First-principles data

We ran DFT-LDA on FeNiSi2 (P21) (-3% biaxial strain in the (001) plane) and found that its volume is 10.2 Å³/atom.
We ran vdW-DF-cx on Ge2O6Sn (C2) and found that its calculated band gap is 2.65 eV.
When wurtzite CdSe (P63mc) is calculated with hybrid DFT (HSE06), the calculated band gap is 1.62 eV. Measurements on it find a band gap of 1.74 eV (300 K).
When IrO4Ru (Cmmm) (biaxially strained by -1.6% in the (010) plane) is calculated with DFT (r2SCAN), the volume is 10.3 Å³/atom.
We ran GLLB-SC on HfLi8O6 (R-3) ([0001] axis strained uniaxially by +2%) and found that its mean electron effective mass is 0.68 m_e.
When LuTe2Tl (I4/mcm) is calculated with AM05 (remark: doubtful: it includes the strain energy of another functional's geometry), the formation energy is -0.74 eV/atom.
We ran DFT (PBE) on ordered Zr0.5Ti0.5Si (P2/m) and found that its volume is 16.4 Å³/atom.
When Co3Al (P-3m1) (-3% uniaxial strain along [11-20]) is calculated with MACE-MPA-0 (machine-learned potential), the energy relative to the unstrained cell is 7.689 meV/atom and the uniaxial stress, positive in tension is -7.296 GPa.
We ran DFT-LDA on AuBiFN (P3m1) and found that its density of states within about 0.2 eV of the Fermi level is 0.436 states/eV per atom and its mean Fermi velocity is 5.711 10⁵ m/s.
We ran DFT (PBE) on MoReTe4 (P-6m2) and found that its net magnetic moment is 0.12 μB/atom.
When ZrSi3O8 (Fmm2) (+3% biaxial strain in the (100) plane) is calculated with DFT (PBEsol), the mean electron effective mass is 0.88 m_e.
When ZrHfSi2 (Pmmn) is calculated with DFT (PBEsol), the lattice constant a is 3.874 Å, the lattice constant b is 7.544 Å, the lattice constant c is 4.774 Å, the density is 7.758 g/cm³ and the mean distance to the nearest neighbour is 2.706 Å.
We ran DFT (r2SCAN) on C4Mo3Nb3 (P4mm) (P = 2.5 GPa) and found that its density of states within about 0.2 eV of the Fermi level is 0.457 states/eV per atom.
When La4O3P2 (P-6m2) is calculated with DFT (PBEsol), the lattice constant a is 7.499 Å, the lattice constant c is 3.929 Å, the density is 5.775 g/cm³ and the mean distance to the nearest neighbour is 2.542 Å.
When Na2S3 (Cmc21) is calculated with DFT (PBEsol) (remark: doubtful), the mean electron effective mass is 0.52 m_e.
When CdF2 (P42/mnm) (biaxially strained by +2.4% in the (001) plane) is calculated with DFT (PBEsol), the mean electron effective mass is 0.43 m_e. Measurements on unstrained CdF2 (Fm-3m) find an electron mass of 0.4 m_e.
When GeNiPtSi (Pm) is calculated with PET-OMat-S (machine-learned potential) (remark: without LO-TO splitting), the highest zone-center phonon frequency is 376 cm-1.
When Ba2TiSnO6 (Fm-3m) (at 8 GPa) is calculated with DFT (PBEsol), the calculated band gap is 3.23 eV.
We ran DFT (PBEsol) on a two-dimensional structure of GeS (remark: doubtful) and found that its lattice constant b is 4.015 Å.
We ran WC on Al2CaHfO6 (Imm2) and found that its hole mass (harmonic mean over directions) is 1.249 m_e.
When Ta3VO8 (P2/m) is calculated with DFT (r2SCAN) (remark: doubtful), the volume is 11.6 Å³/atom.
When half-Heusler BiPtY is calculated with vdW-DF2, the volume is 28.1 Å³/atom.
When HfMn2O9Sr3 (P4mm) (biaxially strained by -1.5% in the (001) plane) is calculated with r²SCAN+rVV10, the density of states within about 0.4 eV of the Fermi level is 0.239 states/eV per atom and the largest spin moment on one atom is 2.753 μB.
When a two-dimensional structure of BiS6Sb3 is calculated with PBE0@PBE, the calculated smallest direct gap is 2.966 eV.